Calculated properties

According to SevenNet-0 (machine-learned potential), Ga₄Al₂P₃Sb₃ [P4̄m2] has a VRH shear modulus G of 20.83 GPa, an isotropic Young's modulus in the Voigt–Reuss–Hill (VRH) scheme of 55.73 GPa, a single-crystal elastic constant C11 of 86.64 GPa, a single-crystal elastic constant C12 of 35.33 GPa, a single-crystal elastic constant C13 of 46.45 GPa and a single-crystal elastic constant C33 of 87.01 GPa.
Measurements on Si (Fd-3m) at ambient pressure find a shear modulus of 63.7 GPa (300 K, sqrt(C44(C11-C12)/2) from single-crystal constants), a Young's modulus of 161 GPa (polycrystal, approximate value), a C11 of 165.64 GPa (single crystal, 298 K, pure, ultrasonic) and a C44 of 79.51 GPa (300 K). Measurements on Si (diamond cubic, Fd-3m) at ambient pressure find a C12 of 65.23 GPa (single crystal). At the PBE level, diamond-structure Si (8 GPa) shows a VRH shear modulus G of 64.53 GPa, an isotropic Young's modulus in the Voigt–Reuss–Hill (VRH) scheme of 164.5 GPa, a single-crystal elastic constant C11 of 185.4 GPa, a single-crystal elastic constant C12 of 89.54 GPa and a single-crystal elastic constant C44 of 78.75 GPa.
At the SevenNet-0 (machine-learned potential) level, Al₃P₂As [P3m1] shows a VRH shear modulus G of 35.03 GPa, an isotropic Young's modulus in the Voigt–Reuss–Hill (VRH) scheme of 92.18 GPa, a single-crystal elastic constant C11 of 134.0 GPa, a single-crystal elastic constant C12 of 59.74 GPa, a single-crystal elastic constant C13 of 53.76 GPa and a single-crystal elastic constant C33 of 147.8 GPa.
At the EAM (force field) level, TaW₂Mo [C2/c] shows a VRH shear modulus G of 122.7 GPa, an isotropic Young's modulus in the Voigt–Reuss–Hill (VRH) scheme of 319.1 GPa, an ω_max(Γ) of the simulation cell of 254.0 cm^-1, a relative energy vs. the C2/m ordering with 44% heteroatomic pairs of 0.093 meV per atom, a Poisson's ratio (Voigt–Reuss–Hill average) of 0.300 and a v_L (polycrystal) of 5.108 km s⁻¹.
According to SevenNet-0 (machine-learned potential), Fe₂PtCo [I4/mmm] has a VRH shear modulus G of 33.91 GPa, an isotropic Young's modulus in the Voigt–Reuss–Hill (VRH) scheme of 95.43 GPa, a single-crystal elastic constant C11 of 176.9 GPa, a single-crystal elastic constant C12 of 170.3 GPa, a single-crystal elastic constant C13 of 148.9 GPa and a single-crystal elastic constant C33 of 260.9 GPa.
According to PET-MAD-S 1.6 (machine-learned potential), In2NSb [P-4m2] has a VRH shear modulus G of 19.11 GPa, an isotropic Young's modulus in the Voigt–Reuss–Hill (VRH) scheme of 52.62 GPa, a single-crystal elastic constant C11 of 90.10 GPa, a single-crystal elastic constant C12 of 63.85 GPa, a single-crystal elastic constant C13 of 59.95 GPa and a single-crystal elastic constant C33 of 92.08 GPa.
Experimentally, Sn3N4 (γ, spinel, Fd-3m) has a shear modulus of 64 GPa (nanoindentation). According to PET-OMat-S (machine-learned potential), Sn₃N₄ [P31c] has a VRH shear modulus G of 47.41 GPa, an isotropic Young's modulus in the Voigt–Reuss–Hill (VRH) scheme of 125.9 GPa, a single-crystal elastic constant C11 of 181.6 GPa, a single-crystal elastic constant C12 of 88.24 GPa, a single-crystal elastic constant C13 of 88.37 GPa and a single-crystal elastic constant C33 of 202.6 GPa.
Measurements on NaNO3 (R-3c) find a shear modulus of 12 GPa (nitratine, single crystal, 298 K, isotropic average) and a longitudinal speed of sound of 5.31 km/s (298 K). According to PBEsol, nitratine (NaNO₃) [R3̄c] has a VRH shear modulus G of 13.84 GPa, an isotropic Young's modulus in the Voigt–Reuss–Hill (VRH) scheme of 35.78 GPa, a Poisson's ratio (Voigt–Reuss–Hill average) of 0.292, a v_L (polycrystal) of 4.556 km s⁻¹, a transverse acoustic velocity v_T in polycrystalline form of 2.467 km s⁻¹ and a θ_D^el of 354.0 K.